- Mg4PdAl [I422, No. 97], (100) face, 10.1 Å thick film: r2SCAN+rVV10 (remark: doubtful) electronic density of states near the Fermi level (within about 0.2 eV) 0.425 states/eV per atom
- InAl2B2As5 [P1, No. 1], neutral point defect B_Al (site 1 of 2), 30-site supercell: AM05 calculated widest DOS gap near the Fermi level E_F 0.452 eV, calculated E_LUMO − E_HOMO 0.452 eV
- IrPt2CuAl8 [C222, No. 21], neutral point defect Cu_Pt (next to 8 Al and 2 Ir), 36-site supercell: r2SCAN meta-GGA mean outward NN displacement Δr around the defect -0.018 Å, maximum displacement of a host atom from its unrelaxed position 0.138 Å
- CrPd2Au [P4/mmm], Ni substituting for Cr, 1 in 8: r2SCAN+rVV10 (remark: doubtful: it includes the strain energy of another functional's geometry) substitutional energy 0.76 eV
- ZrP2O6F2, 2D slab: HISS calculated widest DOS gap near the Fermi level E_F 7.138 eV, calculated E_LUMO − E_HOMO 7.138 eV
- FeCo2Ni2 [R3m], (11-20) surface, 4.9 Å film: r2SCAN meta-GGA calculated band gap 0.00 eV
- HfZr3WC5 [R3m], neutral Hf-on-Zr antisite (site 2 of 3), 30-atom cell: HSE06 hybrid DFT (remark: doubtful: the cells may differ in a second way, such as a distortion that only some of them made, so their differences needn't come from the stated change) electronic density of states near the Fermi level (within about 0.4 eV) 0.136 states/eV per atom
- MgNi3 [P63/mmc, No. 194], (0001) face, 6.2 Å thick film: DFT (PBEsol) work function φ 4.42 eV
- CaHgBr2 [R-3m], (11-20) surface, 18.7 Å film: HSE12s+SOC (remark: doubtful: the result may owe much to the strain of another method's geometry) ionization potential (IP) 4.28 eV
- LaFeSi2 [Cmcm], (001) surface, 4.0 Å film: HSE06 hybrid DFT total magnetic moment per atom 0.71 Bohr magnetons per atom
- Ni2HfGe2 [P4/nmm, No. 129]: HSE06 hybrid DFT calculated band gap 0.00 eV
- SiGe7N16 [R-3, No. 148]: r2SCAN meta-GGA (remark: doubtful) directionally averaged hole effective mass (harmonic mean) 0.517 mₑ
- Si2CGe [Fmm2, No. 42], (100) face, 7.0 Å thick film: r2SCAN meta-GGA γ_surf 1.16 J/m²
- CdRh2O4 [I41/amd, No. 141], point defect Ir_Rh, on 1 of 8 sublattice sites: AK13 calculated widest DOS gap near the Fermi level E_F 1.322 eV, calculated E_LUMO − E_HOMO 1.322 eV
- Cs2PbF6 [P-3m1, No. 164], (11-20) face, 6.4 Å thick film: HSEsol electron affinity χ 3.23 eV
- ZrTi3V2C6 [C2/m, No. 12]: DFT (PBEsol) electronic density of states near the Fermi level (within about 0.4 eV) 0.351 states/eV per atom